First-principles data

We ran r2SCAN+rVV10 on GaEt3 on bare Al(111) (non-dissociative adsorption, θ = 0.91 nm⁻²) (remark: at best metastable, as a reacted form is lower in r2SCAN+rVV10) and found that its shortest bond from adsorbate Ga to surface Al is 2.95 Å and its largest change in Ga-C bond length on adsorption is 0.062 Å.